Simulation summary

coesite (O₂Si) (C2/c, monoclinic), -1.5% biaxial strain in the (001) plane | DFT-PBEsol | ΔE vs. the undeformed cell: 3.196 meV atom⁻¹ | avg. in-plane stress (+ = tension): -3.006 GPa
trigonal AgBr₂Cu (P3m1, trigonal), +1.5% biaxial strain in the (0001) plane | GFN1-xTB (tight binding) | ΔE vs. the undeformed cell: 1.849 meV atom⁻¹ | avg. in-plane stress (+ = tension): 0.719 GPa
Ga2InP2As (Imm2), -0.8% uniaxial strain along [100] | DFT-PBEsol | ΔE vs. the undeformed cell: 0.498 meV atom⁻¹ | uniaxial stress σ (positive in tension): -0.891 GPa
monoclinic Hf₂IrSi₄Ti (Pm, monoclinic), -0.75% uniaxial strain along [010] | PET-OMAD-S (machine-learned potential) | ΔE vs. the undeformed cell: -0.016 meV atom⁻¹ | uniaxial stress σ (positive in tension): 0.459 GPa
trigonal AlAs₂Ga₂P (P3m1, trigonal), +1% biaxial strain in the (0001) plane | DFT-PBE | ΔE vs. the undeformed cell: 2.184 meV atom⁻¹ | avg. in-plane stress (+ = tension): 1.516 GPa
rhombohedral MgOS (R3m, rhombohedral), +0.8% biaxial strain in the (0001) plane | r2SCAN+rVV10 | ΔE vs. the undeformed cell: 0.604 meV atom⁻¹ | avg. in-plane stress (+ = tension): 1.112 GPa
alumotantite (AlO₄Ta), +1% biaxial strain in the (001) plane | PET-MAD-S 1.6 (machine-learned potential) | ΔE vs. the undeformed cell: 2.673 meV atom⁻¹ | avg. in-plane stress (+ = tension): 4.237 GPa
orthorhombic C₂GeSi₂Sn (Imm2, orthorhombic), -0.5% uniaxial strain along [010] | MACE-MPA-0 (machine-learned potential) | ΔE vs. the undeformed cell: 0.112 meV atom⁻¹ | uniaxial stress σ (positive in tension): -0.500 GPa
trigonal CdCu₂O₄Sn (P3̄m1, trigonal), +0.8% biaxial strain in the (11-20) plane | DFT (r2SCAN) | ΔE vs. the undeformed cell: 1.079 meV atom⁻¹ | avg. in-plane stress (+ = tension): 1.631 GPa
rhombohedral Mg₄O₇Zn₃ (R3̄m, rhombohedral), -1.2% biaxial strain in the (0001) plane | MACE-MPA-0 (machine-learned potential) | ΔE vs. the undeformed cell: 3.153 meV atom⁻¹ | avg. in-plane stress (+ = tension): -4.321 GPa
Co4GeSi3 (R3), +2.25% shear strain between [0001] and [11-20] | PET-OMat-S (machine-learned potential) | ΔE vs. the undeformed cell: 1.842 meV atom⁻¹ | τ: 2.295 GPa
trigonal AlGaN₂ (P3m1, trigonal), +1% uniaxial strain along [0001] | CHGNet 0.3.0 (machine-learned potential) | ΔE vs. the undeformed cell: 0.822 meV atom⁻¹ | uniaxial stress σ (positive in tension): 2.401 GPa
tetragonal Si₂SrY₂ (P4mm, tetragonal), +2% uniaxial strain along [001], other dimensions held | DFT-PBE | ΔE vs. the undeformed cell: 1.172 meV atom⁻¹ | uniaxial stress σ (positive in tension): 0.652 GPa
Pb6SnSe7 (I4/mmm), -2% uniaxial strain along [001] | DFT-PBE | ΔE vs. the undeformed cell: 4.653 meV atom⁻¹ | uniaxial stress σ (positive in tension): -2.604 GPa
tetragonal PbTiO3 (P4mm), +2.4% biaxial strain in the (001) plane, other dimensions held | DFT-PBEsol | ΔE vs. the undeformed cell: 13.89 meV atom⁻¹ | avg. in-plane stress (+ = tension): 7.311 GPa
trigonal HfSe₈Sn₃ (P3̄m1, trigonal), -1.2% biaxial strain in the (0001) plane | PBE+D3(BJ) | ΔE vs. the undeformed cell: 2.622 meV atom⁻¹ | avg. in-plane stress (+ = tension): -1.400 GPa
tetragonal FeRu (P4/nmm, tetragonal), +3% biaxial strain in the (001) plane | MACE-MPA-0 (machine-learned potential) | ΔE vs. the undeformed cell: 16.34 meV atom⁻¹ | avg. in-plane stress (+ = tension): 6.540 GPa
tetragonal LaRhSi₃ (I4mm, tetragonal), +1.2% shear strain between [100] and [001] | PET-MAD-S 1.6 (machine-learned potential) | ΔE vs. the undeformed cell: 0.582 meV atom⁻¹ | τ: 0.834 GPa
SSeW, 2D sheet, -0.75% biaxial strain in its plane | GFN1-xTB (tight binding) | ΔE vs. the undeformed cell: 1.414 meV atom⁻¹ | average in-plane stress (tensile positive): -1.010 N/m
La2ScInO6 (P21/c), +2.25% shear strain between [010] and [001] | MACE-MPA-0+D3(BJ) (machine-learned potential) | ΔE vs. the undeformed cell: 1.532 meV atom⁻¹ | τ: 1.590 GPa
rhombohedral BaF₆Ge (R3̄m, rhombohedral), +0.8% biaxial strain in the (0001) plane | DFT-PBE | ΔE vs. the undeformed cell: 0.746 meV atom⁻¹ | avg. in-plane stress (+ = tension): 0.739 GPa
hexagonal Al₅Nb (P6₃22, hexagonal), -0.8% uniaxial strain along [0001] | AM05 | ΔE vs. the undeformed cell: 0.384 meV atom⁻¹ | uniaxial stress σ (positive in tension): -1.168 GPa
Ni2Cu3 (C2/m), +1.5% biaxial strain in the (100) plane | DFT-PBEsol | ΔE vs. the undeformed cell: 4.312 meV atom⁻¹ | avg. in-plane stress (+ = tension): 4.357 GPa
orthorhombic CoCu₆Ni₂Pt₃ (Pmm2, orthorhombic), -1.2% biaxial strain in the (100) plane | EAM (force field) | ΔE vs. the undeformed cell: 2.622 meV atom⁻¹ | avg. in-plane stress (+ = tension): -2.992 GPa
O₄SiZn₂ phase II, +6.75% shear strain between [110] and [001] | rigid-ion Morse (force field) | ΔE vs. the undeformed cell: 11.82 meV atom⁻¹ | τ: 4.930 GPa
YSc2N3 (P4/mmm), +1.5% biaxial strain in the (100) plane | DFT (LDA) | ΔE vs. the undeformed cell: 7.178 meV atom⁻¹ | avg. in-plane stress (+ = tension): 6.563 GPa
monoclinic AlCu₄In₃O₈ (C2/m, monoclinic), +1.5% biaxial strain in the (001) plane | DFT-PBEsol | ΔE vs. the undeformed cell: 4.209 meV atom⁻¹ | avg. in-plane stress (+ = tension): 3.696 GPa
tetragonal FeNi₆Pt (P4/mmm, tetragonal), +3% uniaxial strain along [110] | EAM (force field) | ΔE vs. the undeformed cell: 4.638 meV atom⁻¹ | uniaxial stress σ (positive in tension): 4.004 GPa
rhombohedral N₅Nb₂Ti₃ (R3̄m, rhombohedral), +1.2% shear strain between [11-20] and [0001] | MACE-MPA-0 (machine-learned potential) | ΔE vs. the undeformed cell: 0.889 meV atom⁻¹ | τ: 2.362 GPa
Ba2SnPbO6 (Fm-3m), +0.8% biaxial strain in the (110) plane | DFT-PBEsol | ΔE vs. the undeformed cell: 1.405 meV atom⁻¹ | avg. in-plane stress (+ = tension): 2.047 GPa
monoclinic MoS₂Se₂W (Pm, monoclinic), -4.5% biaxial strain in the (001) plane | SevenNet-l3i5+D3(BJ) (machine-learned potential) | ΔE vs. the undeformed cell: 60.11 meV atom⁻¹ | avg. in-plane stress (+ = tension): -12.60 GPa
hexagonal GeO₄Si (P6₃, hexagonal), +3% uniaxial strain along [0001], other dimensions held | DFT-PBEsol | ΔE vs. the undeformed cell: 8.999 meV atom⁻¹ | uniaxial stress σ (positive in tension): 5.920 GPa